Computed values

With PBE0-D3(BJ)//ωB97X-D3(BJ), we obtain for the gas-phase dissociation SbMe2(NCO) → SbMe(NCO) + CH3 (remark: not checked against measurements) a bond dissociation energy at 0 K of 2.47 eV.
Calculations on the gas-phase dissociation TiF(OH)3 → Ti(OH)3 + F with CCSD(T)//ωB97X-D3(BJ) (remark: not checked against measurements) yield a bond dissociation energy at 0 K of 5.84 eV.
With B2GP-PLYP-D3(BJ)//ωB97X-D3(BJ), we obtain for Y(OH)$_{3}$ → Y(OH)$_{2}$ + OH (gas phase) (remark: not checked against measurements) a bond dissociation energy at 0 K of 5.27 eV.
Calculations on the gas-phase dissociation SiMe2(SH) → SiMe2 + SH with B2GP-PLYP-D3(BJ)//ωB97X-D3(BJ) (remark: not checked against measurements) yield a bond dissociation energy at 0 K of 2.89 eV.